Computed values

Compound  Symmetry  Case  Method  Result
BaCrN₂  I4̄2d  -  r2SCAN  average volume per atom 15.7 Å^3/atom
Zr2CoSi2  C2/m  -  r2SCAN  shear modulus μ 106 GPa; E 261 GPa
Pb₅ZrTi₄O₁₅ (PZT 20/80)  P4  (100) surface  r2SCAN+rVV10  surface energy σ 1.05 J m-2
IrGa₃  P4₂/mnm  compare: mixture  LDA against the same mixture relaxed again  energy above the competing phase assemblage in the local-density approximation 39 meV per atom